Q: What does r2SCAN+rVV10 give for a neutral Fe-site vacancy in hexagonal FePt3 in P63/mmc (24-atom cell, Pt-rich) (remark: doubtful: it includes the strain energy of another functional's geometry)?
A: The ΔEf is 1.14 eV.

Q: What does MACE-MPA-0 (machine-learned potential) give for a neutral O interstitial in BaRhBiO6 in P312 (27-atom cell, from the pure elements)?
A: The ΔEf is 0.20 eV.

Q: What does HSE give for a neutral Nb-site vacancy (next to 1 C and 5 N) in monoclinic Ti5Nb3C2N6 in Pm (32-atom cell, from the pure elements) (remark: doubtful: it includes the strain energy of another functional's geometry)?
A: The ΔEf is 2.36 eV.

Task: estimate the GGA-PBEsol result for a neutral Sb-site vacancy (next to 10 Ti) in monoclinic Ti10ZnSb5 in C2 (32-atom cell, from the pure elements).
Answer: ΔEf 4.11 eV

Q: What does r2SCAN+rVV10 give for a neutral Co-on-Cr antisite in TiCrCo2 in P4/mmm (32-atom cell, from the pure elements) (remark: doubtful: it includes the strain energy of another functional's geometry)?
A: The ΔEf is 0.33 eV.

Task: estimate the MS-PBEl result for a neutral H interstitial in orthorhombic Ti5Ru6Al in Immm (24-atom cell, from the pure elements) (remark: doubtful: it includes the strain energy of another functional's geometry).
Answer: ΔEf 0.37 eV

Task: estimate the SevenNet-0 (machine-learned potential) result for a neutral Te-on-Ge antisite (site 1 of 4) in Cu2GeTe3 in P1 (24-atom cell, from the pure elements).
Answer: ΔEf 0.45 eV

Q: What does vdW-DF-cx give for a neutral Ir vacancy (next to 12 Ir) in ZrIr7 in Fm-3m (32-atom cell, Ir-rich) (remark: doubtful: it includes the strain energy of another functional's geometry)?
A: The ΔEf is 3.50 eV.

Task: estimate the GGA-PBEsol result for neutral Zn on the Be site (site 1 of 2) in monoclinic Be2ZnTe3 in Cc (36-atom cell, from the pure elements).
Answer: ΔEf 0.01 eV

Q: What does MACE-MPA-0 (machine-learned potential) give for a neutral Mo self-interstitial in orthorhombic MoI3 in Pmmn (32-atom cell, Mo-rich) (remark: doubtful: it includes the strain energy of another functional's geometry)?
A: The ΔEf is 2.14 eV.

Task: estimate the GGA-PBEsol result for a neutral C vacancy (site 1 of 2) in Lu4B3C4 in P2/m (44-atom cell, from the pure elements).
Answer: ΔEf 0.95 eV

Task: estimate the GGA-PBEsol result for a neutral Te self-interstitial in monoclinic SnGe5Te6 in Cm (36-atom cell, from the pure elements).
Answer: ΔEf 2.15 eV